Within DD-PBE0 on HSE06 geometries, the point defect Fe_{Ti} in rutile titanium(IV) oxide [P42/mnm] (charge 0, spin 2, about D2h symmetry) is found to have a combined contribution of all iron atoms to the net spin magnetisation of 3.41 electrons, a combined contribution of all oxygen atoms to the net spin magnetisation of 0.48 electrons and a combined contribution of all titanium atoms to the net spin magnetisation of 0.11 electrons. Within PBEsol on HSE06 geometries, the point defect Fe_{Hf} in monoclinic hafnium(IV) oxide [P21/c] (net charge -2, spin quantum number 2, approx. C1 local symmetry) is found to have a combined contribution of all iron atoms to the net spin magnetisation of 3.61 electrons, a combined contribution of all hafnium atoms to the net spin magnetisation of 0.03 electrons and a combined contribution of all oxygen atoms to the net spin magnetisation of 0.36 electrons.